First-principles data

When rhombohedral Rh4Sb3Te5 (R3) is calculated with r²SCAN, the occupation n_5s per Te atom is 1.8, the barycentre of the filled part of the Te 5s band referenced to the Fermi energy is -12.40 eV, the occupation n_5p per Te atom is 4.0 and the barycentre of the filled part of the Te 5p band referenced to the Fermi energy is -4.25 eV.
We ran r²SCAN on monoclinic InGa2SnS6 (C2/c) and found that its occupation n_5s per In atom is 0.9, its barycentre of the filled part of the In 5s band referenced to the Fermi energy is -7.30 eV, its occupation n_5p per In atom is 1.5, its occupation n_4s per Ga atom is 0.9, its barycentre of the filled part of the Ga 4s band referenced to the Fermi energy is -8.96 eV and its occupation n_4p per Ga atom is 1.7.
When UMo13P9 (P-6m2) is calculated with r²SCAN, the occupation n_3p per P atom is 3.4 and the barycentre of the filled part of the P 3p band referenced to the Fermi energy is -5.24 eV.
We ran r²SCAN on LaIr2GaSn (P4/nmm) and found that its occupation n_4s per Ga atom is 1.1, its barycentre of the filled part of the Ga 4s band referenced to the Fermi energy is -6.82 eV, its occupation n_4p per Ga atom is 2.0, its barycentre of the filled part of the Ga 4p band referenced to the Fermi energy is -3.42 eV, its occupation n_5s per Sn atom is 1.3 and its barycentre of the filled part of the Sn 5s band referenced to the Fermi energy is -8.29 eV.
We ran r²SCAN+U+rVV10 on monoclinic Co2(TeO3)Cl2 (P21/m) and found that its occupation n_3d per Co atom is 7.2, its normalized first moment of the occupied Co 3d projected density of states about the VBM is -2.82 eV, its occupation n_5s per Te atom is 1.4, its normalized first moment of the occupied Te 5s projected density of states about the VBM is -8.54 eV, its occupation n_5p per Te atom is 1.9 and its normalized first moment of the occupied Te 5p projected density of states about the VBM is -4.63 eV.
When Fe6GaAl (Cmmm) is calculated with r²SCAN, the occupation n_3p per Al atom is 2.6 and the barycentre of the filled part of the Al 3p band referenced to the Fermi energy is -3.93 eV.
When hexagonal PdPtSn (P63/mmc) is calculated with r²SCAN, the occupation n_5p per Sn atom is 2.6 and the barycentre of the filled part of the Sn 5p band referenced to the Fermi energy is -4.40 eV.
When monoclinic Lu2Si2O7 (C2/m) is calculated with r²SCAN, the occupation n_5d per Lu atom is 1.1, the normalized first moment of the occupied Lu 5d projected density of states about the VBM is -2.89 eV, the occupation n_4f per Lu atom is 14, the normalized first moment of the occupied Lu 4f projected density of states about the VBM is -1.47 eV, the occupation n_3p per Si atom is 0.9 and the normalized first moment of the occupied Si 3p projected density of states about the VBM is -4.12 eV.
When orthorhombic La5Ti5O17 (Pnnm) is calculated with r²SCAN+U, the occupation n_5d per La atom is 1.1, the barycentre of the filled part of the La 5d band referenced to the Fermi energy is -6.03 eV, the occupation n_4f per La atom is 0.2, the barycentre of the filled part of the La 4f band referenced to the Fermi energy is -4.86 eV, the occupation n_3d per Ti atom is 1.9 and the barycentre of the filled part of the Ti 3d band referenced to the Fermi energy is -6.10 eV.
We ran r²SCAN on orthorhombic Ta3NiB7 (Cmcm) and found that its occupation n_5d per Ta atom is 3.9, its barycentre of the filled part of the Ta 5d band referenced to the Fermi energy is -4.69 eV, its occupation n_3d per Ni atom is 8.7, its barycentre of the filled part of the Ni 3d band referenced to the Fermi energy is -3.44 eV, its occupation n_2p per B atom is 2.6 and its barycentre of the filled part of the B 2p band referenced to the Fermi energy is -6.42 eV.
When triclinic C5H5AuClNO (P-1) is calculated with r²SCAN+rVV10, the occupation n_2p per C atom is 2.6, the normalized first moment of the occupied C 2p projected density of states about the VBM is -5.24 eV, the occupation n_2p per O atom is 4.1, the normalized first moment of the occupied O 2p projected density of states about the VBM is -6.01 eV, the occupation n_3p per Cl atom is 5.6 and the normalized first moment of the occupied Cl 3p projected density of states about the VBM is -2.28 eV.
When cubic LaScGa2 (Fm-3m) is calculated with r²SCAN, the occupation n_5d per La atom is 2.5, the barycentre of the filled part of the La 5d band referenced to the Fermi energy is -2.49 eV, the occupation n_4f per La atom is 0.2, the barycentre of the filled part of the La 4f band referenced to the Fermi energy is -1.08 eV, the occupation n_3d per Sc atom is 1.6 and the barycentre of the filled part of the Sc 3d band referenced to the Fermi energy is -1.43 eV.
We ran r²SCAN on tetragonal FeNiPt2 (P4/mmm) and found that its occupation n_3d per Fe atom is 6.4, its barycentre of the filled part of the Fe 3d band referenced to the Fermi energy is -4.14 eV, its occupation n_3d per Ni atom is 8.8, its barycentre of the filled part of the Ni 3d band referenced to the Fermi energy is -2.20 eV, its occupation n_5d per Pt atom is 9.0 and its barycentre of the filled part of the Pt 5d band referenced to the Fermi energy is -3.93 eV.
We ran r²SCAN on monoclinic Ca2C2H (C2/c) and found that its occupation n_2p per C atom is 3.4, its barycentre of the filled part of the C 2p band referenced to the Fermi energy is -4.72 eV, its occupation n_1s per H atom is 1.6 and its barycentre of the filled part of the H 1s band referenced to the Fermi energy is -4.38 eV.
When monoclinic Cu3AsS3 (C2/c) is calculated with r²SCAN, the occupation n_3d per Cu atom is 9.7, the normalized first moment of the occupied Cu 3d projected density of states about the VBM is -2.30 eV, the occupation n_4s per As atom is 1.8, the normalized first moment of the occupied As 4s projected density of states about the VBM is -11.44 eV, the occupation n_4p per As atom is 2.9 and the occupation n_3p per S atom is 4.7.
When orthorhombic Cr3Pt5 (Cmmm) is calculated with r²SCAN, the occupation n_3d per Cr atom is 4.9, the barycentre of the filled part of the Cr 3d band referenced to the Fermi energy is -2.03 eV, the occupation n_5d per Pt atom is 8.9 and the barycentre of the filled part of the Pt 5d band referenced to the Fermi energy is -3.75 eV.
When rhombohedral Ta4Nb3Ni6 (R-3m) is calculated with r²SCAN, the occupation n_5d per Ta atom is 4.1, the barycentre of the filled part of the Ta 5d band referenced to the Fermi energy is -2.50 eV, the occupation n_4d per Nb atom is 4.4, the barycentre of the filled part of the Nb 4d band referenced to the Fermi energy is -2.26 eV, the occupation n_3d per Ni atom is 8.7 and the barycentre of the filled part of the Ni 3d band referenced to the Fermi energy is -2.44 eV.
We ran r²SCAN on Hf2TiRh (P4/mmm) and found that its occupation n_5d per Hf atom is 3.0, its barycentre of the filled part of the Hf 5d band referenced to the Fermi energy is -2.05 eV, its occupation n_3d per Ti atom is 2.9, its barycentre of the filled part of the Ti 3d band referenced to the Fermi energy is -1.06 eV, its occupation n_4d per Rh atom is 8.3 and its barycentre of the filled part of the Rh 4d band referenced to the Fermi energy is -3.12 eV.
We ran r²SCAN+rVV10 on orthorhombic AgBiSe3 (Cmcm) and found that its occupation n_4d per Ag atom is 9.8, its barycentre of the filled part of the Ag 4d band referenced to the Fermi energy is -3.99 eV, its occupation n_6s per Bi atom is 2.0, its barycentre of the filled part of the Bi 6s band referenced to the Fermi energy is -10.80 eV, its occupation n_6p per Bi atom is 2.4 and its occupation n_4p per Se atom is 4.4.
When triclinic Cs(Cl2)(NO3)2 (P-1) is calculated with r²SCAN, the occupation n_5p per Cs atom is 6.0, the barycentre of the filled part of the Cs 5p band referenced to the Fermi energy is -6.17 eV, the occupation n_2p per N atom is 1.7, the barycentre of the filled part of the N 2p band referenced to the Fermi energy is -7.97 eV, the occupation n_3p per Cl atom is 4.8 and the barycentre of the filled part of the Cl 3p band referenced to the Fermi energy is -2.73 eV.
We ran r²SCAN+rVV10 on triclinic C13H12F3N5 (P-1) and found that its occupation n_2p per C atom is 2.7, its normalized first moment of the occupied C 2p projected density of states about the VBM is -5.38 eV, its occupation n_1s per H atom is 0.7, its normalized first moment of the occupied H 1s projected density of states about the VBM is -5.58 eV, its occupation n_2p per N atom is 3.3 and its normalized first moment of the occupied N 2p projected density of states about the VBM is -4.81 eV.
When orthorhombic K2CdBr3Cl (Immm) is calculated with r²SCAN+rVV10, the occupation n_3p per Cl atom is 5.7 and the normalized first moment of the occupied Cl 3p projected density of states about the VBM is -1.83 eV.
When Mn2Pt9Bi (P4/mmm) is calculated with r²SCAN, the occupation n_3d per Mn atom is 5.5, the barycentre of the filled part of the Mn 3d band referenced to the Fermi energy is -2.85 eV, the occupation n_5d per Pt atom is 9.0, the barycentre of the filled part of the Pt 5d band referenced to the Fermi energy is -3.33 eV, the occupation n_6s per Bi atom is 1.8 and the barycentre of the filled part of the Bi 6s band referenced to the Fermi energy is -11.27 eV.
We ran r²SCAN on Sc4PdPt5 (C2/m) and found that its occupation n_3d per Sc atom is 1.7, its barycentre of the filled part of the Sc 3d band referenced to the Fermi energy is -2.77 eV, its occupation n_4d per Pd atom is 9.3, its barycentre of the filled part of the Pd 4d band referenced to the Fermi energy is -3.08 eV, its occupation n_5d per Pt atom is 9.0 and its barycentre of the filled part of the Pt 5d band referenced to the Fermi energy is -3.50 eV.